Simulation summary

With GGA-PBE, we obtain for the Al-W compound AlW2 (space group No. 69) a cell volume per atom of 16 Å3/atom.

Calculations on ordered Sn0.5Ge0.5Se2 (space group No. 164) (1/1 superlattice) with PBE+D3(BJ) yield a D_calc of 5.909 g/cm3, an average nearest-neighbor distance ⟨dNN⟩ of 2.657 angstrom, an a of 3.731 angstrom, a unit cell dimension c of 11.82 angstrom, a mean Sn–neighbor distance (6 nearest neighbors) of 2.703 angstrom and a mean Ge–neighbor distance (6 nearest neighbors) of 2.611 angstrom.